Simulation summary

Compound  Space group  Case  Theory  Strain along the (001) plane normal [%]
CdHg3Br8  P-42m  -1% biaxial strain in the (001) plane  PBE+D3(BJ)  1.587
BiSb₃Se₃Te₃  R3m, no. 160  -2.25% equibiaxial strain in (001)  r²SCAN+D3(BJ)  2.378
Cr2Tl  I4/mmm  -1.5% biaxial strain in the (001) plane  DFT (PBEsol)  2.673
Ag₅InSnSb  Pmm2, no. 25  +3% equibiaxial strain in (001)  DFT (PBEsol)  -3.646
CoPdPt2Ge2Si2  I4mm  +0.5% biaxial strain in the (001) plane  DFT (PBEsol)  -0.382
Pd₂Co₃  R3̄m, no. 166  +0.8% equibiaxial strain in (001)  DFT (PBEsol)  -0.506
ZrMoC₂  P4/mmm, no. 123  +1.5% equibiaxial strain in (001)  DFT (r2SCAN)  -0.549
Co₂B  I4/mcm, no. 140  +1.5% equibiaxial strain in (001)  DFT (PBE)  -1.615
WNbCo6  P4/mmm  +3.6% biaxial strain in the (001) plane  DFT (r2SCAN)  -3.331
Hf₂CN  P4/mmm, no. 123  -1.6% equibiaxial strain in (001)  DFT (PBEsol)  0.602
Sr₂ZrSnO₆  P4/m, no. 83  +2% equibiaxial strain in (001)  DFT (PBEsol)  -1.133
NbP  I4₁md, no. 109  +1% equibiaxial strain in (001)  DFT (PBEsol)  -0.825
GeSiS4  I-4  +2% biaxial strain in the (001) plane  DFT (PBEsol)  -2.176
TiWZn₆  P4/mmm, no. 123  +3% equibiaxial strain in (001)  DFT (LDA)  -2.913
AlBN₂  P4̄m2, no. 115  -2.4% equibiaxial strain in (001)  DFT (LDA)  1.550
Sn5Cu3O8  P4mm  -0.75% biaxial strain in the (001) plane  rev-vdW-DF2  0.758
BaSrAl₇Ge  P4mm, no. 99  +2% equibiaxial strain in (001)  DFT (PBE)  -1.410
AgIn₃  I4/mmm, no. 139  -2% equibiaxial strain in (001)  DFT (PBEsol)  2.252
FePtNi₆  P4/mmm, no. 123  -1.5% equibiaxial strain in (001)  DFT (PBEsol)  1.744
ordered ZnS₀.₅Te₀.₅  P4̄m2, no. 115  -1% equibiaxial strain in (001)  DFT (PBE)  1.126
Hf₂ZrTiO₈  P4̄2m, no. 111  -2.4% equibiaxial strain in (001)  DFT (r2SCAN)  2.064
RbNaH₂O₂  Pm, no. 6  +2% equibiaxial strain in (001)  DFT (PBE)  -0.953
CsGaRe₂O₆  P4/mmm, no. 123  -3% equibiaxial strain in (001)  DFT (PBEsol)  1.158
MnPt₅Ni₆  P4/mmm, no. 123  +2% equibiaxial strain in (001)  DFT (r2SCAN)  -3.150